We ran PW6B95-D3(BJ)//ωB97X-D3(BJ) on the reactant complex of the gas-phase protolysis V(N(CH3)2)4 + CH3OH → V(N(CH3)2)3(CH3O) + HN(CH3)2 (doublet) (remark: not checked against measurements) and found that its ΔH_298 with respect to the isolated reactants is -20.8 kJ/mol.

We ran r²SCAN + T-matrix and Boltzmann transport on substitutional Al on the Sn site (Al$_{Sn}$) in rutile tin dioxide (P4$_2$/mnm, No. 136) (neutral, 1 unpaired electron, averaged over directions) (remark: this method missed its lab check; leaves out scattering by the defect's spin or reorientation; sensitive to a small gap between the defect's levels) and found that its lattice thermal conductivity at room temperature for a defect concentration of 1 × 10¹⁷ cm⁻³ is 47.1 W/m-K, its phonon heat conductivity for 1 × 10¹⁸ defects per cubic centimetre at room temperature is 46.9 W/m-K, its phonon thermal conductivity at room temperature and a defect density of 1 × 10¹⁹ cm⁻³ is 44.6 W/m-K, its k$_{ph}$ (300 K, defect conc. 1e20 cm⁻³) is 32.2 W/m-K and its lattice thermal conductivity at room temperature for a defect concentration of 1 × 10²¹ cm⁻³ is 13.6 W/m-K.

We ran r²SCAN+rVV10 on the reaction P=O + HCl → P(Cl)-OH of one molecule with one P=O bond in P-doped amorphous SiO2 (PSG) with eight Si atoms for every P atom (simulation cell Si$_{32}$P$_4$O$_{74}$) (at one 1.45 Å bond picked as typical, with the attacked P bonded to O at 1.45, O at 1.57, O at 1.57 and O at 1.58 Å, and the double bond's O to 1 P) (remark: this method missed its lab check on reaction energies; the glass is a bond-switching model) and found that its ΔG$_{rxn}$ (25 °C, each gas at 1 bar) is 1.32 eV, its ΔG$_{rxn}$ (400 °C, each gas at 1 bar) is 1.90 eV and its ΔG$_{rxn}$ (900 °C, each gas at 1 bar) is 2.66 eV.

When K on Al's site in RuAl (Pm-3m) (rich limits set by the pure elements or spontaneous vacancies, ignoring other compounds) is calculated with PBEsol on r²SCAN geometries (remark: not checked against measurements), the K impurity formation energy in the Ru-rich limit, referenced to bulk K is 6.51 eV and the K impurity formation energy in the Al-rich limit, referenced to bulk K is 7.76 eV.

When the reaction CH3* + H* → CH4(g) (recombinative desorption) at two bonded surface atoms (Al-CH3 and As-H) on otherwise unpassivated GaAs(110) surface (1.35 nm² cell) is calculated with rev-vdW-DF2//r²SCAN+rVV10 (remark: not checked against measurements), the ΔE$_{rxn}$ (separated products) is 0.00 eV, the reaction energy with products still adsorbed is -0.15 eV and the energy needed to release the adsorbed product into the gas phase is 0.15 eV.

When the aqueous cleavage of the Si-Si bond of SiF2-Si on an edge of a ten-atom cage cut from silicon and capped with H, as on a (100) face (a cluster model of silicon) by HF2⁻ with NH4⁺ (3 further explicit waters, etchant at 1 mol/L, its parts already together, an alternative to the lowest path found, associative path) is calculated with ωB97M-V/SMD//B3LYP-D4 (remark: this method missed its lab check; rough, as a constrained structure stands in for a saddle), the Gibbs free energy of activation ΔG‡ at 25 °C for the greatest climb from the reactants or any previously reached minimum is 47.6 kJ/mol.

When the gas-phase insertion MoCp2Cl2 + SiF2 → Mo(SiClF2)Cp2Cl is calculated with PBE0-D3(BJ)//ωB97X-D3(BJ) (remark: the same calculation in ωB97M-V missed its lab check on activation energies; spin-contaminated), the activation enthalpy at 298 K relative to the separated reactants on the singlet surface is 10.3 kJ/mol.

We ran r²SCAN on a Ga atom (bonded to 4 O; 3.45 Å from the defect) at interstitial H (charge -1; as H on metal; nearest metals Ga at 1.5 Å, In at 2.3 Å, Ga at 2.3 Å, Ga at 3.5 Å and Ga at 3.5 Å) in amorphous indium-gallium oxide (1:5 In:Ga) (remark: such values missed their lab check; a learned potential made the glass; usually not the lowest form at this charge; includes a lasting rearrangement of the glass) and found that its ⁷¹Ga QCC (C_Q) is 29.4 MHz and its electric field gradient asymmetry parameter is 0.50.